compound	space group	system	functional	remark	result
nickel chromium oxide Ni8Cr2O11	P-1, triclinic	(100) face	r²SCAN+U	-	surface energy 1.8 J/m2
AcIrSe3	Pnma	-	r2SCAN	-	shear modulus 40 GPa; Young's modulus 104 GPa
AlFe2Os2SbTi2	P-4m2, tetragonal	-	r2SCAN	-	magnetic moment 0.0 μB/atom
CsNiPd14BS2	P1	-	r2SCAN	the magnetic order is undecided	largest atomic moment 1.11 μB; magnetisation 0.08 T; size of the spin polarisation at Fermi level 2 %; lead of parallel spins over the best other order 0.0 meV per magnetic atom
calcium magnesium zinc phosphide CaMgZnP2	P2/m, monoclinic	-	HSE06 with spin-orbit coupling	-	calculated band gap 1.6 eV
gold titanium oxide AuTi15O32	P-1, triclinic	-	r2SCAN	-	formation energy -3.1 eV/atom
Li-Ni-In compound LiNiIn2	Fm-3m, cubic	-	r²SCAN+rVV10	-	shear modulus 48 GPa; Young's modulus 122 GPa
V2Te	Pmmn	-	r2SCAN	-	volume 18 Å³/atom
neodymium scandium oxide NdScO3	Pnma, orthorhombic	-	r2SCAN	4f moments left out	magnetic moment 0.0 μB/atom
CsNb6O5(BO3)2	P-3m1	face: (0 0 1)	r2SCAN	-	share of the equilibrium shape on {0001} 70 %
CHf2N4	P-3m1, trigonal	-	HSE06	-	calculated least direct gap 3.90 eV; calculated band gap with spin-orbit coupling 3.56 eV
cobalt nickel germanide Co2NiGe3	P212121, orthorhombic	-	r2SCAN	-	calculated band gap 0.0 eV